[optB88-vdW//r²SCAN+rVV10] clean W(110) surface, reaction MoCp2H2 → MoH(C5H5)2* + H* (MoCp2H2 = bis(cyclopentadienyl)dihydridomolybdenum) at a full inhibitor layer of butanethiol (bound by BuSH → C4H9S* + ½ H2; 6.1 per nm²), less one molecule per cell,, 1.48 nm² cell (remark: not checked against measurements; from a constrained structure, not a true saddle; other bonds change too; the inhibitors move aside, over an unknown barrier; the reference layer relaxed to a lower form; the top may be a constrained point on the way into the layer): TS energy relative to separated reactants = 1.26 eV, shift of the transition-state energy by the inhibitor, inhibited less uninhibited surface, each at its best site = 5.52 eV
[HSE06-D3(BJ)//r²SCAN+rVV10] amorphous HfO2 surface with an OH density of 6.7 nm⁻², (cyclopentadienyl)indium adsorbed on a full inhibitor layer of (dimethylamino)trimethylsilane (bound by SiMe3(NMe2) + H* → SiC3H9* + C2H7N; 2.5 per nm²), 1.19 nm² cell (remark: not checked against measurements; one patch of a glass that a learned potential made): molecular ΔE_ads (negative for binding) = -0.75 eV
[optB88-vdW//r²SCAN+rVV10] amorphous SiO2 surface with an OH density of 4.1 nm⁻², reaction [C4H12NSi]* + CoCp(CO)2 → [C4H12NSi]Co(C5H5)(CO)* + CO (CoCp(CO)2 = dicarbonyl(cyclopentadienyl)cobalt) at a full inhibitor layer of bis(dimethylamino)dimethylsilane (bound by SiMe2(NMe2)2 + H* → SiC4H12N* + C2H7N; 2.1 per nm²), 1.45 nm² cell (remark: not checked against measurements; one patch of a glass that a learned potential made; the slab has a lower form): TS energy relative to separated reactants = 1.31 eV, energy barrier with respect to the adsorbed state = 2.16 eV, adsorbed-product state energy with respect to the isolated reactants = 1.21 eV, reaction energy including product desorption, relative to the separated reactants = 1.43 eV
[transition-state theory on optB88-vdW//r²SCAN+rVV10] clean Ru(0001) surface, reaction Ta(NtBu)(NMe2)3 → Ta(NtBu)(NMe2)2* + NMe2* (Ta(NtBu)(NMe2)3 = (tert-butylimido)tris(dimethylamido)tantalum) at a full inhibitor layer of butanethiol (bound by BuSH → C4H9S* + ½ H2; 5.7 per nm²), less one molecule per cell,, 1.57 nm² cell, gas at 10 Pa (remark: not checked against measurements; a structure isn't fully relaxed; from a constrained structure, not a true saddle; with estimated vibrations): log10 of the forward rate constant from the adsorbed state (s⁻¹) at 250 °C = -41.6
[r²SCAN+rVV10] bare TiN(100), reaction C8H10N* + H2 → PhNMe2 + H* at a full inhibitor layer of N,N-dimethylaniline (bound by PhNMe2 → C8H10N* + ½ H2; 2.2 per nm²), 1.78 nm² cell (remark: this method missed its lab check on layers' densities and losses): energy barrier with respect to the adsorbed state = 0.68 eV, TS energy relative to separated reactants = 0.60 eV, adsorbed-product state energy with respect to the isolated reactants = -0.28 eV, reaction energy including product desorption, relative to the separated reactants = 1.27 eV, byproduct desorption energy, E_des = 1.56 eV
[transition-state theory on ωB97M-V//r²SCAN+rVV10] bare a-Al2O3, tricarbonyl(trimethylenemethane)ruthenium adsorbed, 1.11 nm² cell, gas at 10 Pa (remark: not checked against measurements; one patch of a glass that a learned potential made; the adsorbed molecule has a nearly broken bond): log₁₀ of the equilibrium fractional surface coverage of the undissociated molecule at 250 °C, reactions excluded = -1.8
[transition-state theory on r²SCAN+rVV10] amorphous MoO3 with an OH density of 4.1 nm⁻², as a model of native Mo oxide, reaction Ru(EtCp)(NC4H4) → C11H12NRu* + H* (by C-H scission; Ru(EtCp)(NC4H4) = (ethylcyclopentadienyl)(pyrrolyl)ruthenium), 1.46 nm² cell, gas at 10 Pa (remark: this method missed its lab check on sticking probabilities; an upper limit; from a constrained structure, not a true saddle; its electronic state is in doubt; one patch of a glass that a learned potential made; with estimated vibrations): log10 of the forward rate constant from the adsorbed state (s⁻¹) at 250 °C = -14.3
[transition-state theory on optB88-vdW//r²SCAN+rVV10] amorphous Si3N4 surface with 4.3 NH2 nm⁻² and 4.3 NH nm⁻², reaction [C8H17O3P]H* + MoO2Cl2 → [C8H17O3P]MoO2Cl* + HCl at a full inhibitor layer of octylphosphonic acid (bound by OctPO3H2 + NH2* → PC8H18O3* + NH3; 4.3 per nm²), less one molecule per cell,, 1.16 nm² cell, gas at 10 Pa (remark: not checked against measurements; a chelated product may be lower; an unconfirmed saddle; its edge-sharing tetrahedra may be unusually reactive; one patch of a glass that a learned potential made; the reference layer relaxed to a lower form; the separated products may be too high; the slab has a lower form; with estimated vibrations): log10 of net reaction events per site per second at 250 °C, disregarding competing reactions = -0.6, log10 of net reaction events per site per second at 400 °C, disregarding competing reactions = -0.6, log10 of net reaction events per site per second at 550 °C, disregarding competing reactions = -0.7
[r²SCAN+rVV10] distorted cubic TaN(100), bare, reaction Hf(NMe2)4 → C8H23HfN4* + H* (by C-H scission, with the H going to the surface's N; Hf(NMe2)4 = tetrakis(dimethylamido)hafnium), 1.54 nm² cell (remark: this method missed its lab check on barriers; the ideal slab's distortion is peculiar to this cell): TS energy relative to separated reactants = -2.91 eV
[r²SCAN+rVV10] bare Cu(111), tricarbonyl(trimethylenemethane)ruthenium adsorbed on a full inhibitor layer of butyltrihydroxysilane (bound by Si(nBu)(OH)3 → SiC4H11O3* + ½ H2; 5.4 per nm²), less one molecule per cell,, 1.48 nm² cell (remark: not checked against measurements; the reference layer relaxed to a lower form): molecular ΔE_ads (negative for binding) = -0.43 eV
[HSE06-D3(BJ)//r²SCAN+rVV10] amorphous Ta2O5 surface with an OH density of 4.7 nm⁻², reaction [C4H10O3P]* + Ru(tmm)(CO)3 → [C4H10O3P]Ru(tmm)(CO)2* + CO (Ru(tmm)(CO)3 = tricarbonyl(trimethylenemethane)ruthenium) at a full inhibitor layer of butylphosphonic acid (bound by BuPO3H2 + OH* → PC4H10O3* + H2O; 4.7 per nm²), less one molecule per cell,, 1.27 nm² cell (remark: not checked against measurements; one patch of a glass that a learned potential made; the reference layer relaxed to a lower form; the slab has a lower form): adsorbed-product state energy with respect to the isolated reactants = 1.39 eV
[optB88-vdW//r²SCAN+rVV10] Si(100)-(2×1), with one NH2 and one H on each dimer, and every NH2 on the same side of the row, reaction [C4H9S]* + MoCl5 → Cl* + [C4H9S]MoCl4 at a full inhibitor layer of butanethiol (bound by BuSH + NH2* → C4H9S* + NH3; 3.4 per nm²), 1.18 nm² cell (remark: not checked against measurements): adsorbed-product state energy with respect to the isolated reactants = -1.30 eV, reaction energy including product desorption, relative to the separated reactants = -0.24 eV
[transition-state theory on optB88-vdW//r²SCAN+rVV10] wurtzite CoO(0001) with 5.7 bridging OH per nm² (a model of cobalt's native oxide), reaction O-H* + Ru(EtCp)2 → O-Ru(EtCp)* + EtCpH (Ru(EtCp)2 = bis(ethylcyclopentadienyl)ruthenium) at a full inhibitor layer of 3-hexyne (bound by hexyne + H* → C6H11*; 2.8 per nm²), 1.40 nm² cell, gas at 10 Pa (remark: not checked against measurements; from a constrained structure, not a true saddle; this method nearly closes the oxide's gap; with estimated vibrations): log10 of the forward rate constant from the adsorbed state (s⁻¹) at 250 °C = -52.1
[optB88-vdW//r²SCAN+rVV10] clean Mo(110) surface, H2 adsorbed on a full inhibitor layer of C6H6 (bound by C6H6 → C6H5* + ½ H2; 2.6 per nm²), 1.54 nm² cell (remark: r2SCAN+rVV10 missed its lab check on layers' densities and losses): molecular ΔE_ads (negative for binding) = -0.10 eV